Computed values

- KSrZrNbO₆ in #129: GGA-PBEsol (remark: doubtful) electron band mass 0.42 m₀